formula  case  method  remark  result
elementary step N₂O* → NO* + N* on O-covered Mo(110) with 10.7 preadsorbed O atoms per nm²  lateral cell area: 1.12 nm²  rev-vdW-DF2  this method missed its lab check on clean surfaces' barriers; the layer rearranges into a higher form than its reference, and a lower one may exist; the layer has a lower arrangement that the search missed; the barrier may be far too high, as the path may not begin at the reactant's lowest pose; the barrier may be far too high, as the top wasn't joined to the reactant; no saddle, as the path falls straight to the products  highest energy on the proposed pathway, referenced to products adsorbed on separate slabs 3.03 eV
elementary step SiH₄* → SiH₃* + H* on Si-covered Ru(101̄5) with 5.9 preadsorbed Si atoms per nm²  lateral cell area: 1.35 nm²  r2SCAN+rVV10//rev-vdW-DF2  the same calculation in rev-vdW-DF2 missed its lab check on clean surfaces' barriers; no saddle was found on the path  highest energy on the proposed pathway, referenced to products adsorbed on separate slabs 1.25 eV; apparent barrier along the proposed path, referenced to the gas-phase reactant -2.25 eV
surface Al(CH₃)₃ splitting into Al(CH₃)₂ and CH₃, all adsorbed, on Al/Ir-terminated IrAl(110) precovered with 7.8 CH₃ per nm²  lateral cell area: 1.02 nm²  RPBE//rev-vdW-DF2  an adsorbed state may be short-lived; the surface itself rearranges; the layer rearranges into a higher form than its reference, and a lower one may exist; getting through the layer probably has a higher barrier; no saddle was found on the path  highest energy on the proposed pathway, referenced to products adsorbed on separate slabs 0.52 eV
loss of one O atom from adsorbed O₃ to the Ir(111) surface, leaving O₂* and O*, at a PF₃ precoverage of 2.9 per nm²  lateral cell area: 1.03 nm²  RPBE//rev-vdW-DF2  no saddle, as the path falls straight to the products; the top lies below the separated reactants or products  highest energy on the proposed pathway, referenced to products adsorbed on separate slabs 2.00 eV; apparent barrier along the proposed path, referenced to the gas-phase reactant -1.60 eV
the reaction SiH3Cl* → SiH3* + Cl* on Si-terminated tetragonal WSi2(112) precovered with 18.5 W per nm²  1.24 nm² cell  r2SCAN+rVV10//rev-vdW-DF2  the same calculation in rev-vdW-DF2 missed its lab check on clean surfaces' barriers; an adsorbed state may be short-lived; the layer is metastable; no saddle, as the path falls straight to the products; a reactant or product has no intact minimum  highest energy on the proposed pathway, referenced to products adsorbed on separate slabs 1.74 eV
surface reaction AlH(CH₃)₂(ads) → AlH(CH₃)(ads) + CH₃(ads) on Al/Rh-terminated RhAl(110) with preadsorbed Rh at a coverage of 15.8 nm⁻²  lateral cell area: 1.01 nm²  r2SCAN+rVV10//rev-vdW-DF2  the same calculation in rev-vdW-DF2 missed its lab check on clean surfaces' barriers; a bond is so stretched that an adsorbate may be little more than its pieces; a pose with a barely broken bond is lower; an adsorbed state may be short-lived; the barrier may be far too high, as the top wasn't joined to the reactant; no saddle, as the path falls straight to the products  highest energy on the proposed pathway, referenced to products adsorbed on separate slabs 0.83 eV
elementary step Si₃H₈* → SiH₃SiH₂SiH₂* + H* on the Co/Si-terminated CoSi(100) surface precovered by 1.3 iPr-amd nm⁻²  1.56 nm² cell, iPr-amd: N,N'-diisopropylacetamidinate  rev-vdW-DF2  this method missed its lab check on clean surfaces' barriers; no saddle, as the path falls straight to the products  highest energy on the proposed pathway, referenced to products adsorbed on separate slabs 0.19 eV; apparent barrier along the proposed path, referenced to the gas-phase reactant -2.96 eV